Simulation summary

Compound, Space group, System, Functional, Result
ZrSeTe, "P3m1, #156", -, rev-vdW-DF2, volume 27.6 Å³ per atom
Ba2Au2Te2Se, "C2/m, #12", -, LMBJ, calculated minimum direct energy gap 1.269 eV
KSn2As2, "R-3m, #166", -, r²SCAN, formation enthalpy -0.36 eV per atom
BaSrCl4, "P4/mmm, #123", (110)-plane biaxial strain: +0.8%, DFT-LDA, calculated band-gap energy 5.18 eV